Computed values

At the GGA-PBEsol level, Hf2TiVTa4Ge4 (space group Amm2) (remark: doubtful: the cell and its end members may not have kept one structure) shows an energy of mixing from HfTiTa2Ge2 and HfVTa2Ge2 in the I4mm structure of -1.635 meV/atom.